Computed values

formula & space group & functional & remark & formation energy [eV/atom] \\
\hline
K₂NaNF₆ & Fm-3m & HSE06 & - & -1.48 \\
Hf₄MgN₂S & P-6m2 & AM05 & doubtful: it includes the strain energy of another functional's geometry & -1.41 \\
MgLaCo₂Sb₂ & P-3m1 & PBEsol & - & -0.51 \\
TiZr3S4Se4 & P3m1 & r2SCAN+rVV10 & doubtful: it includes the strain energy of another functional's geometry & -1.64 \\